formula, space group, case, expt., method, remark, "computed direct gap Eg,dir [eV]"
KNaCdSnS4, "I-4, No. 82", "(1 0 0) surface plane, 17.4 Å thin film", -, HSE06 hybrid DFT, -, 2.936
LiMgInO3, "Imm2, No. 44", "(0 1 0) surface plane, 10.7 Å thin film", -, HSE06 hybrid DFT, -, 3.778
ZrPt2S2Se4, "Cm, No. 8", "2D form, 2-layer slab", -, rVV10, -, 0.844
CaHfV2O8, "I-4m2, No. 119", -, -, HSE06 hybrid DFT, -, 4.147
Cd3HgTe4, P3m1, "(11-20) surface, 4.6 Å film", "Cd0.75Hg0.25Te (alloy, F-43m): optical gap = 1.15 eV (film, electrodeposited as x = 0.72, annealed at 300 C with Hg loss, optical absorption)", HISS, -, 3.057
cesium calcium iodide (CsCaI3), "R-3c, No. 167", "(10-10) surface plane, 10.0 Å thin film", -, DFT (PBEsol), -, 3.875
CaAg2SiSe4, I222, "(100) surface, 10.6 Å film", -, HSE06 hybrid DFT, "doubtful: the cells may differ in a second way, such as a distortion that only some of them made, so their differences needn't come from the stated change", 1.314
CdPbO3, R-3, "(10-11) surface, 9.3 Å film", -, HSE06 hybrid DFT, -, 1.539